Simulation summary

compound & space group & functional & remark & heat of formation [eV per atom] \\
\hline
IrPTe & P2$_1$/c, #14 & PBEsol & - & -0.55 \\
SnAg$_{12}$GeS$_2$O$_{16}$ & I-4m2, #119 & r²SCAN & - & -0.84 \\
RuTaSi & P2$_1$/m, #11 & vdW-DF2 & doubtful: it includes the strain energy of another functional's geometry & -0.34 \\
SnAg$_8$ & I4/mmm, #139 & vdW-DF2 & - & 0.04 \\